DFT results

| Crystal | Space group | experiment | Functional | Remark | ΔHf [eV atom⁻¹] |
|---|---|---|---|---|---|
| Zn₃V₂O₈ (zinc orthovanadate) | P1̄ | - | GGA-PBEsol | - | -1.96 |
| HfSi (hafnium monosilicide) | F4̄3m | HfSi (Pnma): formation enthalpy = -142 kJ/mol (298 K) | r2SCAN+SOC | - | 0.46 |
| TaRh₇ | Fm3̄m | - | HSE | - | -0.35 |
| CaZrCl6 | Fm-3m | - | HSE | - | -2.15 |
| Sc₃W₂Se | Immm | - | GGA-PBEsol | - | 0.15 |
| Ga7NP3Sb3 | R3m | - | PET-OMat-S (machine-learned potential) | - | -0.09 |
| ordered PbS₀.₂₅Se₀.₅Te₀.₂₅ | P2/m | - | r²SCAN | - | -0.61 |
| Hf₃CN₂ | P6̄2m | - | TM | - | -1.09 |
| kappa-Co₃AlC | Pm3̄m | - | r²SCAN | - | -0.12 |
| ordered Hf₀.₅Zr₀.₅ZnCuAl | P4̄m2 | - | GGA-PBEsol | - | -0.25 |
| ordered In₀.₅Ga₀.₅AsO₄ | C2 | - | r2SCAN+D3(BJ)-ATM | - | -1.57 |
| Ru₂AuAl₃ | Cmmm | - | HSE | doubtful: it includes the strain energy of another functional's geometry | -0.82 |
| Pt₆AgSb | Fm3̄m | - | r²SCAN | - | -0.12 |
| HfNbN | Cmmm | - | optB86b-vdW | doubtful: it includes the strain energy of another functional's geometry | -1.15 |
| ordered Mg₀.₂₅Hg₀.₇₅S₀.₅Se₀.₅ | R3m | - | HSE | - | -0.58 |
| ZrMo₅C₆ | P4/mmm | - | rMS-RPBEl | doubtful: it includes the strain energy of another functional's geometry | 0.03 |
| ordered Ba₀.₅Sr₀.₅GaSn | P4mm | - | SevenNet-0 (machine-learned potential) | - | -0.46 |
| Li₃Cu | Fm3̄m | - | WC | - | 0.04 |
| Cs4AuCl3 | Pm-3m | - | MACE-MPA-0 (machine-learned potential) | - | -1.63 |
| RbNaSe | P4/nmm | - | PET-OMat-S (machine-learned potential) | - | -1.09 |
| InBP₂ | Pmc2₁ | - | GGA-PBEsol | - | -0.05 |
| Ta₂NbIr | Fm3̄m | - | r²SCAN | - | -0.44 |
| ordered Ba₂In₀.₅Ga₂.₅Si | Imm2 | - | r2SCAN+D3(BJ)-ATM | - | -0.54 |
| ordered W₁.₅Mo₀.₅Ru | P4/mmm | - | TM | - | 0.23 |
| Y₃C | Immm | - | GGA-PBEsol | - | -0.19 |
| Ta₂RuAl₃ | R3̄m | - | HSE | - | -0.52 |
| GaSb4As5 | Cm | - | AM05 | doubtful: it includes the strain energy of another functional's geometry | 0.03 |
| Al₇P₃As₃Sb | R3m | - | r²SCAN | - | -0.59 |
| D019 WIr₃ | - | - | r2SCAN-L | - | -0.33 |
| SrMg₄O₅ | C2/m | - | DFT-LDA | doubtful: it includes the strain energy of another functional's geometry | -2.98 |
| VNb2C2 | Immm | - | r2SCAN+SOC | - | -0.61 |
| CsRb3I8 | Cm | - | optPBE-vdW | - | -1.37 |